At the PBEsol ΔSCF on r2SCAN+rVV10 geometries level, a Cl atom (bonded to 3 Ir of the surface) of the adsorbed product of the step BCl3 → BCl2* + Cl* on bare Ir(111) slab (coverage 0.98 per nm²) (remark: not checked against measurements; the product may have lower forms) shows a Cl 2p3/2 binding energy shift relative to Cl bonded to B in gas-phase BCl$_3$ (work function of the adsorbate-free surface added) of -2.34 eV.
At the ωB97M-V/SMD//B3LYP-D4 level, the reaction of the SiO$_2$ model cluster Si(OH)$_2$F-OSiH$_3$ with two molecules of HF in water that breaks the Si–O bond (3 further explicit waters, etchant at 1 mol/L, its parts already together, associative path) (remark: this method missed its lab check) shows an in vacuo electronic energy contribution to the free energy of activation at 25 °C of -28.5 kJ/mol, an implicit solvation term in ΔG‡ (25 °C) of 2.5 kJ/mol, a zero-point energy contribution to the Gibbs free energy of activation at 25 °C of 14.4 kJ/mol, a thermal enthalpy term in the activation free energy at 25 °C of -3.3 kJ/mol and a contribution of the entropy of activation to ΔG‡ at 25 °C (−TΔS‡) of 61.8 kJ/mol.
At the rev-vdW-DF2 level, the band of the rock of CH2 bonded to C and N (mixed with the rock of CH3 bonded to C; 3 modes per cell) at the reacting site after the step Hf(NEtMe)4 → Hf(NEtMe)3* + NEtMe* on bare beta-Si$_3$N$_4$ (0001) (1.5 nm² cell) (remark: not checked against measurements; the product may have lower forms) shows an IR intensity per cell from the dynamic dipole normal to the surface of 2.1 km/mol.
At the harmonic transition-state theory on RPBE//rev-vdW-DF2 level, the reaction Mo(EtCp)* → Mo* + (EtCp)* on Mo(110) shows a log₁₀ of the forward rate constant k$_f$ (s⁻¹) at 200 °C of 12.0, a log₁₀ of the forward rate constant k$_f$ (s⁻¹) at 300 °C of 12.2, a log₁₀ of the forward rate constant k$_f$ (s⁻¹) at 400 °C of 12.4 and a log10(k$_{rev}$/s⁻¹) at 300 °C, per site at unit coverages of 9.2.
According to r²SCAN, the silicon self-interstitial (Si$_\text{i}$) in 4H-SiC [P6$_3$mc] (4H polytype, charge +2) (remark: such values missed their lab check; the frozen core may make Si's shifts 10 to 20% too large) has an initial-state Si 2p BE shift vs. pristine bulk (one atom, 0.0 Å from defect center) of 1.07 eV, a ΔE$_B$(Si 2p) relative to the perfect crystal (initial state, mean of 3 atoms 2.3 Å from the defect centre) of 1.06 eV and a ΔE$_B$(Si 2p) relative to the perfect crystal (initial state, mean of 3 atoms 2.4 Å from the defect centre) of 1.59 eV.
According to r²SCAN, Cl substituting for Al at the Σ5 (210)[001] symmetric tilt grain boundary in CsCl-type RuAl (substituting for Al 1.0 Å from the boundary plane, one solute atom per 1.19 nm²) (remark: not checked against measurements) has a segregation energy relative to a substitutional site in bulk RuAl (negative = favorable segregation) of -1.14 eV.
At the r2SCAN-D4/SMD//B3LYP-D4 level, Si-H cleavage by HF(aq) in SiF$_3$-H (3 further explicit waters, etchant at 1 mol/L, associative path) (remark: this method missed its lab check) shows a ΔG‡ at 25 °C (maximum rise in G from the reactants or any prior minimum) of 34.2 kJ/mol and a log10 of the per-bond transition state theory rate in s⁻¹ at 25 °C in 1 M etchant of 6.8.
At the PBE0-D3(BJ) level, the gas-phase reaction BH2(iPr) → BH3 + propene (remark: the same calculation in ωB97M-V missed its lab check; the saddle lies below the separated products) shows a ΔH‡_298K for a single step of 64.5 kJ/mol and an entropy change from reactants to transition state at 298 K and 1 bar, one step of -5 J/(mol K).